Calculated properties

## PbAl4O7 in No. 15
r2SCAN results
bulk modulus: 117 GPa